compound & system & functional & remark & result \\
\hline
reaction Ti(CH3)* → Ti* + CH3* on Si/Ti-terminated Ti5Si3(0001) & - & optB88-vdW//rev-vdW-DF2 & this method puts whole depositions too far uphill; the program warned about an electronic state & ΔE_rxn (species adsorbed separately) -0.52 eV \\
the reaction Rh(CH2CHCH2)(CO)2* → Rh(CO)2* + CH2CHCH2* on Si-terminated MnP-type RhSi(011) (axes b < a < c) precovered with 7.6 I per nm² & 1.58 nm² cell & optB88-vdW//rev-vdW-DF2 & the same calculation in rev-vdW-DF2 missed its lab check on clean surfaces' barriers; an adsorbed state may be short-lived; the surface itself rearranges; the layer rearranges into a higher form than its reference, and a lower one may exist; only an estimate, as no saddle converged & forward activation barrier from the adsorbed reactant 2.61 eV \\
amorphous In-Ga oxide (In:Ga = 1:5) & O atom (neighbours Ga at 1.81 Å (which has 4 O), Ga at 1.82 Å (4 O), In at 2.13 Å (6 O)), defect-free, quenched sample 4 & HSE06 ΔSCF on r2SCAN geometries & not checked against measurements; a learned potential made the glass & O 1s core-level shift (CLS) from the mean O binding energy in the pristine film -0.11 eV \\
a shorted capacitor of wurtzite Zn0.67Mg0.33O (0001) between Ru(0001) electrodes & 8 cation planes thick, ordered alloy with zigzag chains of the rarer cation, hcp Ru strained to fit the film, abrupt single-domain model & r2SCAN+rVV10 & not checked against measurements & second in-plane principal strain ε2 of the electrode lattice-matched to the film (tension positive) -0.2 %; maximum in-plane principal strain applied to the electrode to match the film (positive for tension) -0.2 % \\
oxidation of the Al–As bond in the AlAs cluster model Al(OH)2(H2O)-AsH2 by Br2 in aqueous solution & 3 extra explicit H2O, [etchant] = 1 M, multistep oxidation pathway & PBE0-D3(BJ)/SMD//B3LYP-D4 & this method missed its lab check; no saddle was found, so a constrained structure stands in for it; in ωB97M-V/SMD it lies below a neighboring minimum, so is no barrier from that side; includes the metal's uptake of water; the metal may hold too few waters & ΔG_TS1 vs. separate reactants (As-Br forms, Br-Br breaks, 25 °C) -3.2 kJ mol⁻¹; G(TS2) − ΣG(isolated reactants) for the As–O bond-forming step at 25 °C -204.3 kJ mol⁻¹ \\
O vacancy near the interface of SiO2 on Si0.75Ge0.25(110) at the in-plane lattice constant of Si & 0.1 Å into the Si0.75Ge0.25 from interface 1, total charge 0, reaction: Si-Si + H2O → Si-OH + H-Si & r2SCAN & one path at one site in one model; an end point may not be fully relaxed; only H's modes are counted; not checked against measurements & zero-point vibrational energy (ZPVE) correction to the forward barrier height, with H -0.144 eV; zero-point energy contribution to the forward reaction barrier for deuterium -0.102 eV; ΔZPE of the reverse barrier with hydrogen -0.076 eV; change in reverse barrier height due to zero-point energy, D case -0.054 eV; zero-point energy contribution to ΔE of reaction, with hydrogen -0.068 eV; change in reaction energy due to zero-point energy, deuterated -0.048 eV \\
a-SiO_x with x = 1.5 (simulation cell: Si44O66) & one NH3 molecule, at one cell's bottleneck, in a ring of 9 Si and 6 O atoms, centred 1.85 Å from the nearest atom of the undisturbed glass, closest contact H to O 1.90 Å, at the transition state & r2SCAN+rVV10 & the glass is a bond-switching model; for the intact gas, which may also react with the glass & rigid-host harmonic ω_max of the guest 3570 cm^-1; 2nd highest harmonic normal-mode frequency of the gas species with the glass network fixed 3550 cm^-1; harmonic wavenumber ν̃ of the 3rd highest guest mode in a rigid glass matrix 3460 cm^-1; 4th highest guest harmonic frequency in the frozen-host approximation 1670 cm^-1; 5th highest guest harmonic frequency in the frozen-host approximation 1630 cm^-1; 6th highest guest harmonic frequency in the frozen-host approximation 1230 cm^-1 \\
wurtzite Al0.75Sc0.25N co-doped with 2.08% C and 2.08% O on the anion sublattice & zero external stress, single Al36Sc12CN46O SQS cell, concerted ferroelectric switching via layered hexagonal geometry & HSE06 on r2SCAN+rVV10 geometries & - & calculated electronic band gap (at the transition state) 2.84 eV \\